{"compound": "MgHg2Se3", "space_group": "C2", "method": "GGA-PBEsol", "cell volume per atom [Å3/atom]": 24.3}
{"compound": "ordered Si0.5Ge0.5", "space_group": "Pmma", "system": "periodic 2/2 multilayer", "method": "SevenNet-0 (machine-learned potential)", "cell volume per atom [Å3/atom]": 21.9}
{"compound": "ordered NbAs0.5P0.5", "space_group": "Imm2", "method": "MACE-MPA-0 (machine-learned potential)", "cell volume per atom [Å3/atom]": 16.5}
{"compound": "Nb2CN", "space_group": "Pmm2", "method": "GGA-PBE", "cell volume per atom [Å3/atom]": 11.2}
{"compound": "TaNbCN", "space_group": "P3m1", "method": "r²SCAN", "cell volume per atom [Å3/atom]": 11.2}
{"compound": "MgZnSi2O6", "space_group": "P2/m", "system": "periodic 2/2 multilayer", "method": "rigid-ion Morse (force field)", "cell volume per atom [Å3/atom]": 10.8}
{"compound": "CsRbBr2", "space_group": "P4/mmm", "system": "1 + 1 superlattice", "method": "GGA-PBEsol", "cell volume per atom [Å3/atom]": 35.7}
{"compound": "half-Heusler TiPtGe", "method": "PET-OMAD-S+D3(BJ) (machine-learned potential)", "cell volume per atom [Å3/atom]": 16.7}
{"compound": "Cd2SeTe", "space_group": "P-4m2", "method": "PBE+D3(BJ)", "cell volume per atom [Å3/atom]": 31.8}
{"compound": "Mg3Sb2As2P2", "space_group": "Cmm2", "system": "periodic 1/1 multilayer", "method": "PET-OMAD-S (machine-learned potential)", "cell volume per atom [Å3/atom]": 26.3}
{"compound": "DyLuPt2Bi2", "space_group": "P-4m2", "system": "periodic 1/1 multilayer", "method": "SevenNet-l3i5 (machine-learned potential)", "cell volume per atom [Å3/atom]": 25.2}
{"compound": "FeCoPdNi", "space_group": "Pmmm", "method": "EAM (force field)", "cell volume per atom [Å3/atom]": 12.3}